Within DFT (PBEsol), B2 AuZn (Pm-3m) is found to have a density of states within about 0.2 eV of the Fermi energy of 0.233 states/eV per atom and an average Fermi velocity of 15.21 10⁵ m/s. Within WC, Ga2Al2SbAs3 (Fmm2) (shear strain of +1.8% between the [001] and [010] directions) is found to have a m_e* of 0.13 m₀. Ag2Hg (P6/mmm) was studied in DFT (PBE), where its c33 equals 140.8 GPa, its c44 equals 2.52 GPa and its ν_VRH equals 0.433. Ta2Nb4C3 (C2/m) (C2/m order with 39% unlike pairs) was studied in r2SCAN meta-GGA (remark: doubtful: it includes the strain energy of another functional's geometry), where its formation enthalpy equals -0.6 eV per atom.